Computed values

Task: estimate the DLPNO-CCSD(T)/CBS//B3LYP-D4 plus ωB97M-V/SMD solvation result for the reaction of F⁻ with the GeH(GeH₃)₂–H cluster model of Ge that breaks the Ge–H bond in water (no further explicit waters, etchant at 1 mol/L, direct path with no adduct) (remark: this method missed its lab check; rough, as its top isn't a saddle; with so few waters the separated reactants lie too high, so the etchant seems too reactive; ωB97M-V's barriers for Ge and SiGe are far above those from measured etch rates).
Answer: Gibbs energy barrier at 25 °C (largest rise from the reactants or any minimum reached first) 122.2 kJ/mol and log10 of the Eyring rate per bond in s⁻¹ (25 °C, 1 mol/L of etchant) -8.6

Task: estimate the DLPNO-CCSD(T)/CBS//B3LYP-D4 plus ωB97M-V/SMD solvation result for acid attack by aqueous H₃O⁺ on the silicon nitride model cluster Si(NH₂)₂F-NH₂ with hydrolysis of its Si–N bond (explicit solvation by 3 further H2O, 1 mol dm⁻³ etchant, by an associative mechanism) (remark: this method missed its lab check; ωB97M-V's Si-N barriers are far below those from measured etch rates).
Answer: Gibbs energy barrier at 25 °C (largest rise from the reactants or any minimum reached first, even off the path) 52.9 kJ/mol and log10 of the Eyring rate per bond in s⁻¹ (25 °C, 1 mol/L of etchant) 3.5

Q: What does PBE0-D3(BJ)/SMD//B3LYP-D4 give for the aqueous-phase hydrolysis of the Si-N linkage by water in the Si(NH₂)₃-NHBH₂ cluster representing SiBN (alternative associative route rather than the lowest found, in neat water with 3 additional explicit waters) (remark: this method missed its lab check; ωB97M-V's Si-N barriers are far below those from measured etch rates)?
A: The Gibbs energy barrier at 25 °C (largest rise from the reactants or any minimum reached first) is 102.0 kJ/mol.

Task: estimate the r²SCAN-D4/SMD//B3LYP-D4 result for OH⁻-mediated Si–Ge bond scission in the SiGe model cluster SiH₂(OH)-Ge(GeH₃)₃ in water (explicit solvation by 3 further H2O, 1 mol dm⁻³ etchant, by an associative mechanism) (remark: this method missed its lab check; ωB97M-V's barriers for Ge and SiGe are far above those from measured etch rates).
Answer: Gibbs energy barrier at 25 °C (largest rise from the reactants or any minimum reached first) 53.9 kJ/mol and log10 of the Eyring rate per bond in s⁻¹ (25 °C, 1 mol/L of etchant) 3.4

Task: estimate the LC-ωPBE-D3(BJ)/SMD//B3LYP-D4 result for acid hydrolysis of the Si–O bond in the SiO₂ cluster model Si(OSiH₃)F₂-OSiH₃ by aqueous H₃O⁺ (explicit solvation by 3 further H2O, 1 mol dm⁻³ etchant, by an associative mechanism) (remark: this method missed its lab check; probably too high, as the hydronium must stay beside the bond).
Answer: Gibbs energy barrier at 25 °C (largest rise from the reactants or any minimum reached first) 81.2 kJ/mol and log10 of the Eyring rate per bond in s⁻¹ (25 °C, 1 mol/L of etchant) -1.4

Q: What does PBE0-D3(BJ)/SMD//B3LYP-D4 give for Zr–O bond cleavage by HF in the zirconium silicate cluster model Zr(OH)₃-OSi(OH)₃ in aqueous solution (3 additional explicit H₂O, etchant at 1 mol L⁻¹, path starting with binding of the new group at the metal center) (remark: this method missed its lab check; the metal has fewer neighbors than in many solids, so may react far more easily than its film; the metal may hold too few waters; ωB97M-V's barriers on metals are below measured ones; forms with a further bridge, which can be much lower, were left out)?
A: The Gibbs energy barrier at 25 °C (largest rise from the reactants or any minimum reached first) is 48.7 kJ/mol and the log10 of the Eyring rate per bond in s⁻¹ (25 °C, 1 mol/L of etchant) is 4.3.

Q: What does ωB97M-V/SMD//B3LYP-D4 give for Si-H bond oxidation by aqueous HO₂⁻ (SiGe cluster model SiH(GeH₃)₂-H) (3 additional explicit water molecules, 1 M etchant, stepwise oxidation) (remark: this method missed its lab check)?
A: The Gibbs energy barrier at 25 °C (largest rise from the reactants or any minimum reached first) is 88.2 kJ/mol, the log10 of the Eyring rate per bond in s⁻¹ (25 °C, 1 mol/L of etchant) is -2.7 and the log10 of the second-order Eyring rate constant per bond in L mol⁻¹ s⁻¹ (25 °C, dilute limit) is -2.7.

Task: estimate the PBE0-D3(BJ)/SMD//B3LYP-D4 result for the aqueous cleavage of the Si-O bond of Si(OH)2-O in the ring Si(OH)2O(Si(OH)2O)2 (a cluster model of strained SiO2) by water (in neat water with 3 additional explicit waters, associative route) (remark: this method missed its lab check).
Answer: Gibbs energy barrier at 25 °C (largest rise from the reactants or any minimum reached first) 86.5 kJ/mol and log10 of the Eyring rate per bond in s⁻¹ (25 °C, in pure water) -2.4

Task: estimate the ωB97M-V/SMD//B3LYP-D4 result for the wet-etch step in which HF and H₃O⁺ in water jointly break the Ga-O bond of the Ga₂O₃ cluster model GaF₂(H₂O)-OGa(OH)₂(H₂O) (microsolvated by 3 additional H2O, c(preassociated etchant) = 1 mol/L, entering ligand first adds to the metal center) (remark: this method missed its lab check; the metal has fewer neighbors than in many solids, so may react far more easily than its film; the metal may hold too few waters; ωB97M-V's barriers on metals are below measured ones; forms with a further bridge, which can be much lower, were left out).
Answer: Gibbs energy barrier at 25 °C (largest rise from the reactants or any minimum reached first) 40.3 kJ/mol and log10 of the Eyring rate per bond in s⁻¹ (25 °C, 1 mol/L of preassociated etchant) 5.7

Task: estimate the PBE0-D3(BJ)/SMD//B3LYP-D4 result for the aqueous cleavage of the Si-N bond of Si(OSiH3)3-NHSiH3 (a cluster model of silicon oxynitride) by OH⁻ (3 further explicit waters, etchant at 1 mol/L, associative path) (remark: this method missed its lab check; ωB97M-V's Si-N barriers are far below those from measured etch rates).
Answer: Gibbs energy barrier at 25 °C (largest rise from the reactants or any minimum reached first) 48.9 kJ/mol and log10 of the Eyring rate per bond in s⁻¹ (25 °C, 1 mol/L of etchant) 4.2

Task: estimate the LC-ωPBE-D3(BJ)/SMD//B3LYP-D4 result for the aqueous etch step in which H2O, aided by ethylenediamine (en), breaks the Si-Ge bond of the SiGe model cluster Si(GeH₃)(OH)₂-GeH₃ (explicit solvation by 3 further H2O, 1 mol dm⁻³ etchant, by an associative mechanism) (remark: this method missed its lab check; ωB97M-V's barriers for Ge and SiGe are far above those from measured etch rates).
Answer: Gibbs energy barrier at 25 °C (largest rise from the reactants or any minimum reached first) 46.5 kJ/mol and log10 of the Eyring rate per bond in s⁻¹ (25 °C, 1 mol/L of etchant) 4.7

Q: What does r²SCAN-D4/SMD//B3LYP-D4 give for the aqueous cleavage of the B-N bond of B(OH)2-NHBH2 (a cluster model of boron nitride) by water (helped by H3PO4) (plus 3 explicit H2O, etchant conc. 1 M, proceeding associatively on a path other than the lowest found) (remark: this method missed its lab check)?
A: The Gibbs energy barrier at 25 °C (largest rise from the reactants or any minimum reached first) is 73.4 kJ/mol.

Q: What does ωB97M-V/SMD//B3LYP-D4 give for the aqueous cleavage of the Ga-O bond of Ga(OH)2(H2O)-OSn(OH)3 (a cluster model of an oxide of In, Ga, Zn or Sn, such as IGZO or ITO) by HF (3 further explicit waters, etchant at 1 mol/L, a path on which the metal first binds the new group) (remark: this method missed its lab check; the metal has fewer neighbors than in many solids, so may react far more easily than its film; the metal may hold too few waters; ωB97M-V's barriers on metals are below measured ones; forms with a further bridge, which can be much lower, were left out)?
A: The Gibbs energy barrier at 25 °C (largest rise from the reactants or any minimum reached first) is 47.8 kJ/mol and the log10 of the Eyring rate per bond in s⁻¹ (25 °C, 1 mol/L of etchant) is 4.4.

Q: What does ωB97M-V/C-PCM//B3LYP-D4 give for the aqueous cleavage of the Si-N bond of Si(NHSiH3)2F-NHSiH3 (a cluster model of silicon nitride) by HF with H3O⁺ (3 further explicit waters, etchant at 1 mol/L, its parts already together, associative path) (remark: this method missed its lab check; ωB97M-V's Si-N barriers are far below those from measured etch rates)?
A: The Gibbs energy barrier at 25 °C (largest rise from the reactants or any minimum reached first) is 37.3 kJ/mol and the log10 of the Eyring rate per bond in s⁻¹ (25 °C, 1 mol/L of preassociated etchant) is 6.3.

Q: What does LC-ωPBE-D3(BJ)/SMD//B3LYP-D4 give for the aqueous cleavage of the Si-O bond of SiH3-OSiH3 (a cluster model of hydrogen silsesquioxane) by acid hydrolysis with H3O⁺ (explicit solvation by 3 further H2O, 1 mol dm⁻³ etchant, by an associative mechanism) (remark: this method missed its lab check; probably too high, as the hydronium must stay beside the bond)?
A: The Gibbs energy barrier at 25 °C (largest rise from the reactants or any minimum reached first) is 73.8 kJ/mol and the log10 of the Eyring rate per bond in s⁻¹ (25 °C, 1 mol/L of etchant) is -0.1.

Q: What does PBE0-D3(BJ)/SMD//B3LYP-D4 give for the aqueous cleavage of the B-O bond of B(OH)2-OH by H2O2 (keeping its O-O bond) (explicit solvation by 3 further H2O, 1 mol dm⁻³ etchant, by an associative mechanism) (remark: this method missed its lab check)?
A: The Gibbs energy barrier at 25 °C (largest rise from the reactants or any minimum reached first) is 56.9 kJ/mol and the log10 of the Eyring rate per bond in s⁻¹ (25 °C, 1 mol/L of etchant) is 2.8.

Q: What does PBE0-D3(BJ)/SMD//B3LYP-D4 give for the cleavage of the Ge–Si bond by HCl in water for the Ge(SiH₃)(OH)₂-SiH₃ cluster model of SiGe (1 M pre-complexed etchant, +3 explicit H2O, direct reaction, no adduct formed) (remark: this method missed its lab check; ωB97M-V's barriers for Ge and SiGe are far above those from measured etch rates)?
A: The Gibbs energy barrier at 25 °C (largest rise from the reactants or any minimum reached first, even off the path) is 142.0 kJ/mol and the log10 of the Eyring rate per bond in s⁻¹ (25 °C, 1 mol/L of preassociated etchant) is -12.1.

Q: What does PBE0-D3(BJ)/SMD//B3LYP-D4 give for the aqueous cleavage of the B-O bond of B(OH)2-OSi(OH)3 (a cluster model of borosilicate glass) by HF with H3PO4 (associative mechanism, 3 additional explicit waters, preformed etchant complex at 1 mol/L) (remark: this method missed its lab check)?
A: The Gibbs energy barrier at 25 °C (largest rise from the reactants or any minimum reached first) is 50.4 kJ/mol and the log10 of the Eyring rate per bond in s⁻¹ (25 °C, 1 mol/L of preassociated etchant) is 4.0.

Task: estimate the PBE0-D3(BJ)/SMD//B3LYP-D4 result for acid hydrolysis of the Ta–O bond in the Ta₂O₅ cluster model TaO(OH)₂-OTaO(OH)₂ by aqueous H₃O⁺ (no further explicit waters, etchant at 1 mol/L, hydrolysis) (remark: this method missed its lab check; the metal has fewer neighbors than in many solids, so may react far more easily than its film; the metal may hold too few waters; with so few waters the separated reactants lie too high, so the etchant seems too reactive; ωB97M-V's barriers on metals are below measured ones; forms with a further bridge, which can be much lower, were left out).
Answer: Gibbs energy barrier at 25 °C (largest rise from the reactants or any minimum reached first) 55.8 kJ/mol and log10 of the Eyring rate per bond in s⁻¹ (25 °C, 1 mol/L of etchant) 3.0

Task: estimate the ωB97M-V/SMD//B3LYP-D4 result for the aqueous cleavage of the Si-C bond of Si(OSiH3)3-CH3 (a cluster model of a low-k organosilicate) by NH2O⁻ (3 further explicit waters, etchant at 1 mol/L, associative path) (remark: this method missed its lab check; B3LYP-D4 and ωB97M-V disagree, so the saddle may be misplaced).
Answer: Gibbs energy barrier at 25 °C (largest rise from the reactants or any minimum reached first) 121.7 kJ/mol, log10 of the Eyring rate per bond in s⁻¹ (25 °C, 1 mol/L of etchant) -8.5 and log10 of the second-order Eyring rate constant per bond in L mol⁻¹ s⁻¹ (25 °C, dilute limit) -8.5

Task: estimate the ωB97M-V/C-PCM//B3LYP-D4 result for the aqueous cleavage of the Si-O bond of SiF-O at a corner of the cage Si4O6, whose other corners bear H (a cluster model of SiO2) by acid hydrolysis with H3O⁺ (1 M etchant plus 3 more explicit water molecules, associative channel, second alternative to the lowest channel identified) (remark: this method missed its lab check; probably too high, as the hydronium must stay beside the bond).
Answer: Gibbs energy barrier at 25 °C (largest rise from the reactants or any minimum reached first) 87.2 kJ/mol

Q: What does r²SCAN-D4/SMD//B3LYP-D4 give for OH⁻-mediated Si–N bond scission in the SiCN model cluster Si(NH₂)₃-N(CH₃)₂ in water (explicit solvation by 3 further H2O, 1 mol dm⁻³ etchant, by an associative mechanism) (remark: this method missed its lab check; ωB97M-V's Si-N barriers are far below those from measured etch rates)?
A: The Gibbs energy barrier at 25 °C (largest rise from the reactants or any minimum reached first) is 58.9 kJ/mol and the log10 of the Eyring rate per bond in s⁻¹ (25 °C, 1 mol/L of etchant) is 2.5.

Task: estimate the r²SCAN-D4/SMD//B3LYP-D4 result for F⁻-induced In–O bond scission in the In₂O₃ model cluster In(OH)F(H₂O)-OIn(OH)₂(H₂O) in water (3 additional explicit H₂O, etchant at 1 mol L⁻¹, path starting with binding of the new group at the metal center) (remark: this method missed its lab check; rough, as its top isn't a saddle; the metal has fewer neighbors than in many solids, so may react far more easily than its film; the metal may hold too few waters; ωB97M-V's barriers on metals are below measured ones; forms with a further bridge, which can be much lower, were left out).
Answer: Gibbs energy barrier at 25 °C (largest rise from the reactants or any minimum reached first) 35.4 kJ/mol and log10 of the Eyring rate per bond in s⁻¹ (25 °C, 1 mol/L of etchant) 6.6

Q: What does LC-ωPBE-D3(BJ)/SMD//B3LYP-D4 give for the aqueous-phase hydrolysis of the Si-O linkage by water in the Si(OSiH₃)₃-OSiH₃ cluster representing SiO₂ (in neat water with 3 additional explicit waters, associative route) (remark: this method missed its lab check)?
A: The Gibbs energy barrier at 25 °C (largest rise from the reactants or any minimum reached first) is 86.8 kJ/mol and the log10 of the Eyring rate per bond in s⁻¹ (25 °C, in pure water) is -2.4.